First-principles data

| Formula | Symmetry | Functional | Result | measured |
|---|---|---|---|---|
| BaLaPd2P2 | P-3m1, no. 164 | DFT-PBEsol | bulk resistivity at room temperature 23.9 μΩ·cm | - |
| KRbAgRhF6 | F-43m | DFT (r2SCAN) | density 4.631 g/cm^3; ⟨d_NN⟩ 2.238 angstrom; lattice parameter a 8.638 angstrom; average distance from Rb to its 12 nearest neighbors 3.059 angstrom; average distance from K to its 12 nearest neighbors 3.059 angstrom | - |
| SiC | Imm2, no. 44 | BEEF-vdW | calculated E_g 0.73 eV | SiC (phase not stated): band gap 2.86 eV (single crystal, 300 K, optical absorption) |
| NaSnH | P21/m, no. 11 | hybrid DFT (HSE06) | average volume per atom 21.8 Å3/atom | - |